Cs3K2AuSb2 (R-3m) by DFT-r2SCAN → harmonic mean of the directional hole effective masses 0.988 mₑ
monoclinic Ga2I3Br (C2) by PET-OMat-S+D3(BJ) (machine-learned potential) → Hill shear modulus 3.92 GPa, Young's modulus (Voigt–Reuss–Hill average) 10.37 GPa, highest Γ-point phonon frequency of the simulation cell 281.6 cm-1, E_mix (ref. GaI2 and GaBr2, both C2/m) 6.789 meV atom⁻¹, isotropic Poisson ratio (VRH) 0.321
orthorhombic La2OTe2 (Ibam) by AM05 → theoretical Eg^dir 0.553 eV
monoclinic Cd3PBrI2 (Pm), -0.75% uniaxial strain along [010] by DFT-r2SCAN → minimum optical phonon frequency ω_min at the Γ point (imaginary modes negative) 23.79 cm-1, mean high-frequency relative permittivity 4.828, n∞ (orientational average) 2.197
tetragonal CrAu2Pd (P4/mmm) by HSE12 → electronic density of states near the Fermi level (within about 0.2 eV) 0.274 states/eV per atom, spin polarization P close to the Fermi level 38.53 %, largest on-site spin moment 4.167 Bohr magnetons
rhombohedral LiAg3TiSe3S (R3m) by PBEsol+U → harmonic mean of the directional hole effective masses 0.567 mₑ, Hill shear modulus 12.54 GPa, Young's modulus (Voigt–Reuss–Hill average) 33.45 GPa, highest Γ-point phonon frequency of the simulation cell 348.4 cm-1, isotropic Poisson ratio (VRH) 0.334, polycrystalline longitudinal sound velocity 3.183 km s⁻¹
triclinic Zn2SnSiSb2P2 (P1) by DFT-r2SCAN → average volume per atom 24.7 Å³ per atom
rhombohedral RbCrS2 (R3m), +1% biaxial strain in the (10-10) plane by DFT-HSE06 → net magnetic moment μ 0.75 Bohr magnetons per atom